PBE run on Ni3Cu5 (P2/m) finished: volume = 11.5 Å³/atom